Simulation summary

- [Ga(C4H5NO2)(OH)(H2O)4]2+ (solvent: water), octahedral, singlet, ligand bound by 1 carbonyl O, protonated at amide N; ligand, in any protonation state: succinimidate: B3LYP-D4/C-PCM with 12 explicit outer waters mean bond length from Ga to the ligand's carbonyl O 2.091 Å, mean gallium–oxygen distance for coordinated OH⁻ 1.897 Å, average gallium–water bond length 2.019 Å, number of solute–outer water hydrogen bonds with the solute as donor 9, number of H-bonds accepted from outer-shell waters 3